First-principles data

Q: What does PBEsol ΔSCF on r2SCAN+rVV10 geometries give for a Si atom (in C6H15O3Si; bonded to 3 O, and to F of the surface) of reacted Si(OEt)4 (split into C6H15FO3Si (with F from the slab, with no bond to the surface) and C2H5O (on Si)) on Si(100)-(2×1) with the dangling bond of every dimer atom saturated by one F (at a coverage of 0.85/nm²) (remark: its lab check passed, but had no case like this; other products may be lower)?
A: The Si 2p3/2 binding energy (referenced to the vacuum level of the adsorbate-free surface, calibrated to one measured line) is 107.88 eV and the ΔBE(Si 2p3/2) vs. the substrate peak is 2.25 eV.

Q: What does PBEsol ΔSCF on r2SCAN+rVV10 geometries give for a surface Si atom (bonded to O and 2 Ge, and to 2 O of the adsorbate; 0.8 Å below the adsorbate-free surface's top heavy atom) beside intact adsorbed RuO4 on Si0.5Ge0.5(100) slab with one Si-bound OH and one Ge-bound H per dimer, alternating between the two sides of the row (at a coverage of 0.82/nm²) (remark: its lab check passed, but had no case like this; one random arrangement of the alloy; at best metastable, as a reacted form is lower; a bond of the surface opens)?
A: The Si 2p3/2 binding energy (referenced to the vacuum level of the adsorbate-free surface, calibrated to one measured line) is 105.34 eV and the ΔBE(Si 2p3/2) vs. the substrate peak is 1.58 eV.

Task: estimate the PBEsol ΔSCF on r2SCAN+rVV10 geometries result for a Si atom (bonded to 4 Cl, and to 2 N of the surface) of intact adsorbed SiCl4 on β-Si3N4(10-10) (4.5 NH2/nm², 4.5 NH/nm²) (at a coverage of 0.76/nm²) (remark: its lab check passed, but had no case like this).
Answer: Si 2p3/2 binding energy (referenced to the vacuum level of the adsorbate-free surface, calibrated to one measured line) 106.66 eV and ΔBE(Si 2p3/2) vs. the substrate peak 1.21 eV

Task: estimate the r2SCAN ΔSCF on r2SCAN+rVV10 geometries result for a Si atom (in C3H9Si; bonded to 3 C, and to O of the surface) of reacted SiMe3F (split into C3H9Si (on O) and F (on Hf)) on clean m-HfO2(-111) (at a coverage of 0.76/nm²) (remark: its lab check passed, but had no case like this; other products may be lower).
Answer: Si 2p3/2 binding energy (referenced to the vacuum level of the adsorbate-free surface, calibrated to one measured line) 106.09 eV